DFT results

We ran r²SCAN on CrFeAlB2 (Amm2, no. 38) and found that its absorption cross section per particle volume (C_abs/V) for a small sphere immersed in water, 400 to 700 nm is 12 μm²/μm³ and its absorption cross section per particle volume (C_abs/V) for a small sphere immersed in water, 700 to 1350 nm is 3.6 μm²/μm³. When Li4Pt3Si (R32) is calculated with r²SCAN, the absorption cross section per particle volume (C_abs/V) for a small sphere immersed in water, 400 to 700 nm is 18 μm²/μm³ and the absorption cross section per particle volume (C_abs/V) for a small sphere immersed in water, 700 to 1350 nm is 6.5 μm²/μm³. We ran r2SCAN+rVV10 on NiAuBi3 (P21/m) and found that its absorption cross section per particle volume (C_abs/V) for a small sphere immersed in water, 400 to 700 nm is 12 μm²/μm³ and its absorption cross section per particle volume (C_abs/V) for a small sphere immersed in water, 700 to 1350 nm is 3.7 μm²/μm³. When Ni5B2P (I4/mcm, no. 140) is calculated with r²SCAN, the absorption cross section per particle volume (C_abs/V) for a small sphere immersed in water, 400 to 700 nm is 19 μm²/μm³ and the absorption cross section per particle volume (C_abs/V) for a small sphere immersed in water, 700 to 1350 nm is 5.5 μm²/μm³. When La4SbP2O (Cmcm) is calculated with r2SCAN+rVV10, the absorption cross section per particle volume (C_abs/V) for a small sphere immersed in water, 400 to 700 nm is 9.3 μm²/μm³ and the absorption cross section per particle volume (C_abs/V) for a small sphere immersed in water, 700 to 1350 nm is 5.3 μm²/μm³. When AcPtH2 (R-3m, no. 166) is calculated with r²SCAN, the absorption cross section per particle volume (C_abs/V) for a small sphere immersed in water, 400 to 700 nm is 22 μm²/μm³ and the absorption cross section per particle volume (C_abs/V) for a small sphere immersed in water, 700 to 1350 nm is 15 μm²/μm³. We ran r²SCAN on K3Os2P3 (P2_1/m, no. 11) and found that its absorption cross section per particle volume (C_abs/V) for a small sphere immersed in water, 400 to 700 nm is 13 μm²/μm³ and its absorption cross section per particle volume (C_abs/V) for a small sphere immersed in water, 700 to 1350 nm is 6.9 μm²/μm³. We ran r²SCAN on Mg6RhAu5 (Cmmm, no. 65) and found that its absorption cross section per particle volume (C_abs/V) for a small sphere immersed in water, 400 to 700 nm is 14 μm²/μm³ and its absorption cross section per particle volume (C_abs/V) for a small sphere immersed in water, 700 to 1350 nm is 2.8 μm²/μm³. When Mg5CuGa4 (P4/mmm) is calculated with r²SCAN, the absorption cross section per particle volume (C_abs/V) for a small sphere immersed in water, 400 to 700 nm is 12 μm²/μm³ and the absorption cross section per particle volume (C_abs/V) for a small sphere immersed in water, 700 to 1350 nm is 0.93 μm²/μm³. When Mg2Co3Zn (R-3m) is calculated with r²SCAN, the absorption cross section per particle volume (C_abs/V) for a small sphere immersed in water, 400 to 700 nm is 20 μm²/μm³ and the absorption cross section per particle volume (C_abs/V) for a small sphere immersed in water, 700 to 1350 nm is 5.0 μm²/μm³. We ran r²SCAN on Pd4Sn3Si (Pm, no. 6) and found that its absorption cross section per particle volume (C_abs/V) for a small sphere immersed in water, 400 to 700 nm is 14 μm²/μm³ and its absorption cross section per particle volume (C_abs/V) for a small sphere immersed in water, 700 to 1350 nm is 5.0 μm²/μm³. We ran r²SCAN on Sr3Rh2Zn4 (C2/m, no. 12) and found that its absorption cross section per particle volume (C_abs/V) for a small sphere immersed in water, 400 to 700 nm is 21 μm²/μm³ and its absorption cross section per particle volume (C_abs/V) for a small sphere immersed in water, 700 to 1350 nm is 7.7 μm²/μm³. When NiPdGe2 (P2_1/m, no. 11) is calculated with r²SCAN, the absorption cross section per particle volume (C_abs/V) for a small sphere immersed in water, 400 to 700 nm is 13 μm²/μm³ and the absorption cross section per particle volume (C_abs/V) for a small sphere immersed in water, 700 to 1350 nm is 5.5 μm²/μm³. When YSc2MgPt4 (R-3m, no. 166) is calculated with r²SCAN, the absorption cross section per particle volume (C_abs/V) for a small sphere immersed in water, 400 to 700 nm is 29 μm²/μm³ and the absorption cross section per particle volume (C_abs/V) for a small sphere immersed in water, 700 to 1350 nm is 4.3 μm²/μm³. We ran r²SCAN on NdNiSn (Pnma) and found that its absorption cross section per particle volume (C_abs/V) for a small sphere immersed in water, 400 to 700 nm is 14 μm²/μm³ and its absorption cross section per particle volume (C_abs/V) for a small sphere immersed in water, 700 to 1350 nm is 6.7 μm²/μm³. We ran r²SCAN on Ag2AuSb (P4/mmm, no. 123) and found that its absorption cross section per particle volume (C_abs/V) for a small sphere immersed in water, 400 to 700 nm is 19 μm²/μm³ and its absorption cross section per particle volume (C_abs/V) for a small sphere immersed in water, 700 to 1350 nm is 4.6 μm²/μm³. When LaCu5Ga2 (Immm, no. 71) is calculated with r²SCAN, the absorption cross section per particle volume (C_abs/V) for a small sphere immersed in water, 400 to 700 nm is 25 μm²/μm³ and the absorption cross section per particle volume (C_abs/V) for a small sphere immersed in water, 700 to 1350 nm is 3.1 μm²/μm³. When MnRuRhSn (F-43m) is calculated with r²SCAN, the absorption cross section per particle volume (C_abs/V) for a small sphere immersed in water, 400 to 700 nm is 11 μm²/μm³ and the absorption cross section per particle volume (C_abs/V) for a small sphere immersed in water, 700 to 1350 nm is 5.9 μm²/μm³. We ran r²SCAN on Mo6RuGa (Pm-3, no. 200) and found that its absorption cross section per particle volume (C_abs/V) for a small sphere immersed in water, 400 to 700 nm is 7.8 μm²/μm³ and its absorption cross section per particle volume (C_abs/V) for a small sphere immersed in water, 700 to 1350 nm is 2.7 μm²/μm³. When V2CrNiIr2Al2 (P-4m2, no. 115) is calculated with r²SCAN, the absorption cross section per particle volume (C_abs/V) for a small sphere immersed in water, 400 to 700 nm is 8.7 μm²/μm³ and the absorption cross section per particle volume (C_abs/V) for a small sphere immersed in water, 700 to 1350 nm is 4.9 μm²/μm³. When Co7Pt (Fm-3m, no. 225) is calculated with r²SCAN, the absorption cross section per particle volume (C_abs/V) for a small sphere immersed in water, 400 to 700 nm is 13 μm²/μm³ and the absorption cross section per particle volume (C_abs/V) for a small sphere immersed in water, 700 to 1350 nm is 3.4 μm²/μm³. We ran r²SCAN on ScAuSb2 (Cm, no. 8) and found that its absorption cross section per particle volume (C_abs/V) for a small sphere immersed in water, 400 to 700 nm is 16 μm²/μm³ and its absorption cross section per particle volume (C_abs/V) for a small sphere immersed in water, 700 to 1350 nm is 4.5 μm²/μm³. When YSb2 (C2/m, no. 12) is calculated with r2SCAN+rVV10, the absorption cross section per particle volume (C_abs/V) for a small sphere immersed in water, 400 to 700 nm is 15 μm²/μm³ and the absorption cross section per particle volume (C_abs/V) for a small sphere immersed in water, 700 to 1350 nm is 5.8 μm²/μm³. We ran r²SCAN on Mg2Pd4SnBi (R-3m, no. 166) and found that its absorption cross section per particle volume (C_abs/V) for a small sphere immersed in water, 400 to 700 nm is 19 μm²/μm³ and its absorption cross section per particle volume (C_abs/V) for a small sphere immersed in water, 700 to 1350 nm is 8.2 μm²/μm³. When Ca2Rh2ZnAl (Ibam, no. 72) is calculated with r²SCAN, the absorption cross section per particle volume (C_abs/V) for a small sphere immersed in water, 400 to 700 nm is 23 μm²/μm³ and the absorption cross section per particle volume (C_abs/V) for a small sphere immersed in water, 700 to 1350 nm is 4.4 μm²/μm³. When La2MgP2 (P4/mbm) is calculated with r²SCAN, the absorption cross section per particle volume (C_abs/V) for a small sphere immersed in water, 400 to 700 nm is 13 μm²/μm³ and the absorption cross section per particle volume (C_abs/V) for a small sphere immersed in water, 700 to 1350 nm is 2.7 μm²/μm³. When Co4IrGa5 (P4/mmm) is calculated with r²SCAN, the absorption cross section per particle volume (C_abs/V) for a small sphere immersed in water, 400 to 700 nm is 17 μm²/μm³ and the absorption cross section per particle volume (C_abs/V) for a small sphere immersed in water, 700 to 1350 nm is 6.8 μm²/μm³. We ran r²SCAN on LaPd3S4 (Pm-3n, no. 223) and found that its absorption cross section per particle volume (C_abs/V) for a small sphere immersed in water, 400 to 700 nm is 16 μm²/μm³ and its absorption cross section per particle volume (C_abs/V) for a small sphere immersed in water, 700 to 1350 nm is 4.8 μm²/μm³. We ran r2SCAN+rVV10 on Y3In2Te6 (C2/m) and found that its absorption cross section per particle volume (C_abs/V) for a small sphere immersed in water, 400 to 700 nm is 5.7 μm²/μm³ and its absorption cross section per particle volume (C_abs/V) for a small sphere immersed in water, 700 to 1350 nm is 2.4 μm²/μm³. When HfCo4Zn (F-43m) is calculated with r²SCAN, the absorption cross section per particle volume (C_abs/V) for a small sphere immersed in water, 400 to 700 nm is 14 μm²/μm³ and the absorption cross section per particle volume (C_abs/V) for a small sphere immersed in water, 700 to 1350 nm is 4.5 μm²/μm³. When Sr2Pd3Ga (P6_3/mmc, no. 194) is calculated with r²SCAN, the absorption cross section per particle volume (C_abs/V) for a small sphere immersed in water, 400 to 700 nm is 21 μm²/μm³ and the absorption cross section per particle volume (C_abs/V) for a small sphere immersed in water, 700 to 1350 nm is 6.2 μm²/μm³. When SrGa4Al3 (P4/mmm, no. 123) is calculated with r²SCAN, the absorption cross section per particle volume (C_abs/V) for a small sphere immersed in water, 400 to 700 nm is 9.9 μm²/μm³ and the absorption cross section per particle volume (C_abs/V) for a small sphere immersed in water, 700 to 1350 nm is 2.8 μm²/μm³.